DFT results

formula	symmetry	case	functional	remark	energy relative to the Pmn21 order [meV/atom]
tetragonal SnPb3S4	P4/mmm, No. 123	ordered Pm-3m structure	DFT (PBEsol)	doubtful: the cells may differ in a second way, such as a distortion that only some of them made, so their differences needn't come from the stated change	2.154